Simulation summary

At the HSE level, the (100) surface of CaGa3Al [I4mm] (8.6 Å film) shows an E_vac − EF of 4.0 eV. According to WC, the (101) surface of SrCa2Au3 [P4/mmm] (10.3 Å film) has an E_vac − EF of 2.2 eV. According to r²SCAN, a monoclinic Al-Cu compound Al2Cu(010) slab [No. 11] (film 9.7 angstroms in thickness) has an E_vac − EF of 4.4 eV. At the HSE level, a trigonal Co-Ni-Cu compound CoNi2Cu2(0001) slab [No. 164] (film 10.2 angstroms in thickness) shows an E_vac − EF of 4.6 eV. At the r²SCAN level, a zircon-type CrEuO4(110) slab (film 10.3 angstroms in thickness) shows an E_vac − EF of 4.8 eV. At the r²SCAN level, the (11-20) surface of V6Mo [R-3] (5.6 Å film) shows an E_vac − EF of 4.2 eV. According to WC, a cubic gold tin antimonide AuSnSb(001) slab [No. 198] (film 6.6 angstroms in thickness) (remark: doubtful: the cells may differ in a second way, such as a distortion that only some of them made, so their differences needn't come from the stated change) has an E_vac − EF of 4.3 eV. According to GGA-PBEsol, a cubic Ca-Rh compound Ca2Rh(111) slab [No. 225] (film 3.9 angstroms in thickness) has an E_vac − EF of 2.7 eV.